Crystal  Space group  Case  Theory  Remark  γ_surf [J/m²]
rhombohedral Bi2Sb2Te  R-3m  (01-18)-oriented surface  r2SCAN+rVV10  perhaps lowered by a distortion  0.35